rhombohedral ZnCuSr2 (R3m, No. 160), +3.6% strain applied along the [11-20] axis by DFT-PBEsol -> cell volume per atom 31.7 A^3/atom
wolframite TaInO4, [100]–[010] shear strain: +2.25% by DFT-r2SCAN -> static dielectric constant κ 17.0